DFT results

r2SCAN predicts that Y5Pd4In [P4/mmm, #123] has an interband ε2 (3 eV) of 7.2 and an interband ε2 (5 eV) of 9.6. r2SCAN+rVV10 shifted to the HSE06 gap predicts that Cs2LiGaP2 [Ibam, #72] has a refractive index at long wavelengths of 2.58, an electronic permittivity of 6.68, a refractive index at 589 nm of 2.89, a birefringence at long wavelengths of 0.173, a birefringence at 589 nm of 0.300 and an onset of direct absorption at 1 per μm of 2.35 eV. r2SCAN predicts that Hf4BN3 [Pm-3m] has a reflectance (450 nm) of 35 %, a reflectance (550 nm) of 47 %, a reflectance (633 nm) of 51 % and a reflectance (650 nm) of 50 %. r2SCAN predicts that TaV3Mn4 [Pmmm, #47] has a states at the Fermi level of 0.58 per eV per atom. r2SCAN gives Y4ScSe5 [I4/mmm, #139] a daylight through a 10 nm film of 76 %, a width of hyperbolic range of 0.00 eV and a mean interband ε2 from 800 to 2500 nm of 7.2. r2SCAN+rVV10 predicts that Rb3Y2ZrS6 [C2/m, #12] has a states at the Fermi level of 0.39 per eV per atom. r2SCAN predicts that Pt3GaB [P21/m, #11] has a mean Bader basin volume (Pt) of 17.6 Å³, a mean Bader basin volume (Ga) of 11.8 Å³ and a mean Bader basin volume (B) of 5.8 Å³. r2SCAN+U predicts that CoRhF6 [C2] has a bulk modulus of 70 GPa. r2SCAN gives MgB2C2 [Pnnm] a field gradient Vzz (Mg) of 1.23 ×10²¹ V/m², a field gradient's asymmetry (Mg) of 0.57, a quadrupole coupling size (Mg) of 5.90 MHz, a highest NQR line (Mg) of 1.68 MHz, a field gradient Vzz (B) of 3.19 ×10²¹ V/m² and a field gradient's asymmetry (B) of 0.01. r2SCAN+rVV10 predicts that C7H3NO4Pb [P21/c, #14] has an electron mass within layers of 6.8 m_e, an electron density of states mass of 5.5 m_e, an effective density of conduction states at 300 K of 3.2e+20 per cm³, a distance to the next conduction band of 0.00 eV, a hole mass of 4.5 m_e and a hole mass within layers of 3.3 m_e. r2SCAN+U predicts that MgMnV(PO4)2F2 [P-1] has a log moment slope with log volume of 0.11 and a hydrostatic bulk modulus of 100 GPa. r2SCAN predicts that Sc3PdAg2 [P4/mmm, #123] has an interband ε2 (0.5 eV) of 47, an interband ε2 (0.75 eV) of 19, an interband ε2 (1 eV) of 9.9, an interband ε2 (1.25 eV) of 5.8, an interband ε2 (1.5 eV) of 6.0 and an interband ε2 (2 eV) of 5.6.